At the r2SCAN+rVV10 level, a slab model of the orthorhombic Pca21 HfO₂ (011) surface (free-standing, 8 cation layers) (polarization along c, per 37 Å² cell: 1 H₂O on each side, 1 H⁺ removed from the positive side and added to the negative side) (remark: not checked against measurements) shows a mean d(M–O_2c) at the P⁺ surface of 1.98 angstrom, a mean QTAIM charge of O with 2 nearest-neighbour cations at the polarisation's positive face of -1.26 e, a mean d(M–O_3c) at the P⁺ surface of 2.09 angstrom, a mean QTAIM charge of O with 3 nearest-neighbour cations at the polarisation's positive face of -1.29 e, an average bond length of OH coordinated to 1 cation on the positively polarized surface of 1.93 angstrom and a mean atoms-in-molecules (AIM) charge of OH linked to 1 cation on the positively poled face of -0.63 e.
According to r2SCAN+rVV10, a vacuum-separated Hf₀.₅Zr₀.₅O₂ (001) slab containing 6 cation planes and constructed from the tetragonal structure (space group P42/nmc) (indexing cell: 3.6 × 3.6 × 5.2 Å, cation order: alternating Hf/Zr planes, surface cell: 2×1, adsorbates: none) (remark: not checked against measurements; it may have no barrier to the lower form; only metastable) has an average metal–oxygen bond distance for surface O bonded to 2 cations of 2.02 angstrom, an avg. Bader charge of surface O (CN = 2) of -1.27 e, an average metal–oxygen bond distance for surface O bonded to 4 cations of 2.25 angstrom and an avg. Bader charge of surface O (CN = 4) of -1.33 e.